Calculated properties

crystal, system, theory, remark, result
"a-Si–O–N (40.7 at.% Si, 14.8 at.% O and 44.4 at.% N)", -, r2SCAN+rVV10, a learned potential made the glass, clamped-ion relative permittivity 3.65; total static dielectric constant 7.38
"a-Bi–Al–W–Te–O (13.9 at.% Bi, 7.5 at.% Al, 3.6 at.% W, 10.7 at.% Te and 64.3 at.% O)", -, r2SCAN+rVV10, a learned potential made the glass, material density 6.54 g/cc
amorphous Hf50Mg28Zr22 oxide, -, r2SCAN+rVV10, a learned potential made the glass; this method failed its lab check; its conductivities tend to be low, AF thermal conductivity at 100 K 0.411 W/(m K); AF thermal conductivity at 150 K 0.588 W/(m K); AF thermal conductivity at 200 K 0.721 W/(m K); AF thermal conductivity at 250 K 0.816 W/(m K); AF thermal conductivity at 400 K 0.966 W/(m K); AF thermal conductivity at 500 K 1.01 W/(m K)
a-GeO2, "indium substituting for germanium, mean value for the sites sampled", DFT-HSE06, this method failed its lab check; a learned potential made the glass; only 2 of 6 sites gave a value, ε(-/2-) − Ev 6.05 eV; Ec − ε(-/2-) -0.78 eV